We ran ωB97M-V/SMD//B3LYP-D4 on H3PO4-mediated aqueous cleavage of the Si-O bond of SiF-O at one corner of the Si6O9 triangular-prism cluster, on its lateral edge, with H at the remaining corners (SiO2 model) (associative attack at 1 molar etchant, with 3 more water molecules included explicitly) (remark: this method missed its lab check; in ωB97M-V/SMD it lies below a neighboring minimum, so is no barrier from that side) and found that its G(TS3, H transfer) − G(isolated reactants) at 25 °C is 63.3 kJ mol⁻¹.

We ran PBE0-D3(BJ)/SMD//B3LYP-D4 on the Si-N bond-breaking reaction in wet etching of silicon nitride (modeled as a SiF3-NHSiH3 cluster) by aqueous HF2⁻ with NH4⁺ (with 3 extra water molecules treated explicitly, 1 mol L⁻¹ preassembled etchant, via an associative pathway) (remark: this method missed its lab check; in ωB97M-V/SMD it lies below a neighboring minimum, so is no barrier from that side) and found that its Gibbs energy of the third activated complex (Si-O bond forming) minus the summed Gibbs energies of the individual reactants at 25 °C is -1.8 kJ mol⁻¹.

We ran ωB97M-V/C-PCM//B3LYP-D4 on hydrolytic cleavage of the silicon–oxygen bond of the SiO2 model compound Si(OH)2F-OSiH3 by H2O in an aqueous medium (1 extra explicit H2O, pure water, associative mechanism) (remark: this method missed its lab check; in ωB97M-V/SMD it lies below a neighboring minimum, so is no barrier from that side) and found that its ΔG‡ for Si-O bond cleavage via TS3 measured from the separated reactants at 25 °C is 52.8 kJ mol⁻¹.

When the aqueous cleavage of the Si-As bond of SiH2(OH)-AsH2 (a cluster model of arsenic-doped silicon) by acid hydrolysis with H3O⁺ (associative attack at 1 molar etchant, with 3 more water molecules included explicitly) is calculated with PBE0-D3(BJ)/SMD//B3LYP-D4 (remark: this method missed its lab check; the vibrations don't confirm a saddle; probably too high, as the hydronium must stay beside the bond), the ΔG(TS3, Si–As cleavage + H transfer) vs. separated reactants at 25 °C is 53.0 kJ mol⁻¹.

We ran ωB97M-V/C-PCM//B3LYP-D4 on aqueous-phase scission of the Si-N linkage of the cluster Si(NH2)F2-N(SiH3)2 (model for Si3N4) by HO2⁻, keeping the anion's O-O bond unbroken (associative attack at 1 molar etchant, with 3 more water molecules included explicitly) (remark: this method missed its lab check; the vibrations don't confirm a saddle) and found that its Gibbs energy of the third activated complex (Si-O bond forming) minus the summed Gibbs energies of the individual reactants at 25 °C is 1.4 kJ mol⁻¹.

When the aqueous cleavage of the Si-N bond of Si(OH)3-NHSiH3 (a cluster model of silicon nitride) by F⁻ (4 further explicit waters, etchant at 1 mol/L, associative path) is calculated with r2SCAN-D4/SMD//B3LYP-D4 (remark: this method missed its lab check; in ωB97M-V/SMD it lies below a neighboring minimum, so is no barrier from that side), the G(TS3, H transfer) − G(isolated reactants) at 25 °C is 34.8 kJ mol⁻¹ and the Gibbs free energy change at 25 °C on going from the separated reactants to transition state 4 (breaking of the Si-N bond) is 23.7 kJ mol⁻¹.

When the aqueous cleavage of the Si-N bond of Si(SiH3)2(NH2)-NHSiH3 (a cluster model of silicon-rich nitride) by HF (3 further explicit waters, etchant at 1 mol/L, associative path) is calculated with ωB97M-V/C-PCM//B3LYP-D4 (remark: this method missed its lab check; no saddle was found, so a constrained structure stands in for it; in ωB97M-V/SMD it lies below a neighboring minimum, so is no barrier from that side), the ΔG‡ for Si-N bond cleavage via TS3 measured from the separated reactants at 25 °C is 1.4 kJ mol⁻¹.

When the aqueous cleavage of the Si-N bond of Si(NH2)2(OH)-NHSiH3 (a cluster model of silicon nitride) by acid hydrolysis with H3O⁺ (2 further explicit waters, etchant at 1 mol/L, associative path) is calculated with LC-ωPBE-D3(BJ)/SMD//B3LYP-D4 (remark: this method missed its lab check; in ωB97M-V/SMD it lies below a neighboring minimum, so is no barrier from that side), the Gibbs energy of the third activated complex (Si-O bond forming) minus the summed Gibbs energies of the individual reactants at 25 °C is -45.7 kJ mol⁻¹.